formula	space group	theory	remark	enthalpy of formation [eV atom⁻¹]
In$_{2}$PSb	C2/m	r2SCAN	-	-0.06
GaPt$_{2}$CdBa	I-4m2	r2SCAN	-	-0.70
rhombohedral BaO6Se2Sr	R-3, no. 148	r²SCAN+D4	-	-2.00
MgAl2TiO6	R-3	vdW-DF-C09	doubtful: it includes the strain energy of another functional's geometry	-3.28